Calculated properties

- ferroelectric orthorhombic hafnium dioxide, Hf-site Si neighboring Hf-site Si, spin-1/2 center with charge -1 and roughly C1 symmetry: PBEsol on HSE06 geometries (remark: this charge is never the stable one; the electron may be partly the host's own) net spin on all the Hf atoms 0.05 electrons, net spin on all the O atoms 0.37 electrons, net spin on all the Si atoms 0.58 electrons